Calculations on Sc6ZnAl3 in P21/m with DFT-r2SCAN yield an avg. Bader vol. (Sc) of 13.8 Å3, an avg. Bader vol. (Zn) of 29.0 Å3 and an avg. Bader vol. (Al) of 30.2 Å3.
With DFT-r2SCAN, we obtain for Hf4InSiC2 in P-6m2 an avg. Bader vol. (Hf) of 13.6 Å3, an avg. Bader vol. (In) of 27.3 Å3, an avg. Bader vol. (Si) of 22.7 Å3 and an avg. Bader vol. (C) of 14.0 Å3.